Simulation summary

amorphous Al2O3 with 7.2 OH per nm², reaction Mo(C6H6)2 → Mo(C6H6)* + C6H6 at a full inhibitor layer of bis(dimethylamino)dimethylsilane (bound by SiMe2(NMe2)2 + H* → SiC4H12N* + C2H7N; 1.8 per nm²), 1.11 nm² cell, gas at 10 Pa by transition-state theory on r2SCAN+rVV10 (remark: not checked against measurements; a structure isn't fully relaxed; from a constrained structure, not a true saddle; one patch of a glass that a learned potential made; the slab has a lower form; with estimated vibrations) -> log10(r_net / s⁻¹) per site at 150 °C, competing reactions neglected -22.0, log10(r_net / s⁻¹) per site at 250 °C, competing reactions neglected -17.1, log10(r_net / s⁻¹) per site at 350 °C, competing reactions neglected -13.8